| Compound | Case | Theory | Remark | Result |
|---|---|---|---|---|
| substitutional F at the O site in amorphous In₂O₃ | O site, host d(O–In) = 2.17, 2.18, 2.29, 2.37 Å, EF = E_CBM, μ = ½E(F₂) and ½E(O₂) | r2SCAN | a learned potential made the glass; not checked against measurements; one site in one model; in a larger cell the conduction band may take its electrons | formation energy in charge state -1 0.87 eV |
| Mo(PF₃)₂* on Si-terminated Mo₃Si(110) | - | rev-vdW-DF2 | this method missed its lab check | formation energy taking Mo(s), HF(g), PH₃(g) and H₂(g) as the reference states -4.52 eV |
| atomic ruthenium on the Ru(0001) surface precovered with oxygen at 9.8 atoms/nm² | periodic surface cell of 1.02 square nanometres | RPBE//rev-vdW-DF2 | the same calculation in rev-vdW-DF2 missed its lab check on clean surfaces; the layer rearranges into a higher form than its reference, and a lower one may exist | formation energy against Ru(s) 2.02 eV; E_ads − E_ads(clean surface), positive if weaker 0.79 eV |
| Cl at an interstitial site in low-density amorphous InGaZnO₄, ρ = 4.75 g cm⁻³ | at a site hosting a chloride anion at q = -1, Cl coordinated to Zn (2.39 Å) and In (2.54 Å), EF = EC, ½Cl₂ reference | DD-PBE0 | a learned potential made the glass; not checked against measurements; one site in one model; includes a lasting rearrangement of the glass | formation energy in charge state -1 -3.19 eV |
| Zn on Hf's site near the interface of amorphous HfO2 on amorphous InGaZn4O7 | 1.0 Å into the amorphous HfO2 from interface 1, at a site bonded to 5 O, Fermi level at the VBM of amorphous InGaZn4O7, against hcp Zn and hcp Hf | HISS | one site in one model; a hybrid's energy for a metal is a doubtful reference; not checked against measurements | defect formation energy in charge state +2 5.06 eV; defect formation energy in charge state +1 7.06 eV; defect formation energy in charge state 0 8.69 eV; defect formation energy in charge state -1 11.18 eV; defect formation energy in charge state -2 13.09 eV |
| SiOCH₃* on Si-terminated NbSi₂(10-12) | - | optB88-vdW//rev-vdW-DF2 | the same calculation in rev-vdW-DF2 missed its lab check | energy of formation from CH₄(g), H₂O(g), SiH₄(g) and H₂(g) -0.42 eV |
| CFO on Cu(111) | - | RPBE//rev-vdW-DF2 | the same calculation in rev-vdW-DF2 missed its lab check | energy of formation from H₂O(g), CH₄(g), HF(g) and H₂(g) 3.09 eV |
| Ti(CH3CH(CH3)O) adsorbed on Al-terminated Al3Ti(110) | - | optB88-vdW//rev-vdW-DF2 | the same calculation in rev-vdW-DF2 missed its lab check | formation energy taking Ti(s), CH₄(g), H₂O(g) and H₂(g) as the reference states 0.60 eV |